Simulation summary

With r²SCAN, we obtain for NiAs-type SnCu ((0001)-plane biaxial strain: +1%) a unit-cell parameter a of 4.180 Å, a lattice parameter c of 4.981 Å, a density of 8.032 g/cm3, a mean nearest-neighbour (NN) spacing of 2.603 Å, a minimum first-shell coordination distance d_min of Sn of 2.716 Å and a longest center-to-vertex distance in the Sn coordination polyhedron of 2.716 Å. Measurements on unstrained SnCu (NiAs type, P63/mmc) find a = 4.198, c = 5.096 Å.